First-principles data

We ran Boltzmann equation in r2SCAN+rVV10 on tetragonal AgMg$_2$GaTe$_4$ (space group I$\bar{4}$2m) and found that its share of the lattice thermal conductivity that is tunnelling between modes at 300 K by the Boltzmann equation in r2SCAN is 2.90 %, its ratio of the best direction's lattice thermal conductivity to the worst's at 300 K by the Boltzmann equation in r2SCAN is 1.04, its lattice thermal conductivity in its worst direction at 300 K by the Boltzmann equation in r2SCAN is 2.47 W/(m K), its mean width of the phonons, as a share of their frequency, at 300 K by the Boltzmann equation in r2SCAN is 1.55 %, its mean lattice thermal conductivity at 300 K by the Boltzmann equation in r2SCAN is 2.53 W/(m K) and its mean lattice thermal conductivity in r2SCAN with dispersion forces at 300 K in grains of 20 nm is 0.867 W/(m K).